Computed values

Compound, Symmetry, Functional, Remark, Result
C14 Mg2Y, P63/mmc, optB88-vdW, -, mean density of states in a window of roughly ±0.4 eV centred on EF 1.119 states/eV per atom
TiNbRh5Cu2Al5, P4mm, optB88-vdW, doubtful: it includes the strain energy of another functional's geometry, formation energy from the elements -0.71 eV/atom